{"compound": "InGaZnO4 in the amorphous phase", "system": "O atom (bonded to 1 In and 2 Ga at 1.83 to 2.13 Å), quenched structure 7, no defects", "method": "r2SCAN with semicore states", "remark": "such values missed their lab check; a learned potential made the glass", "¹⁷O quadrupolar coupling constant C_Q [MHz]": 5.19}